Simulation summary

When P at the Σ11 (113)[1-10] symmetric tilt grain boundary in fcc Cu (substituting for Cu, 3.14 solute atoms per nm²) is calculated with r²SCAN, the nearest-neighbor P-Cu distance (shortest) is 2.36 angstrom, the Bader charge of the P solute is -0.55 e and the additional expansion perpendicular to the boundary plane vs. the clean boundary is -0.01 angstrom.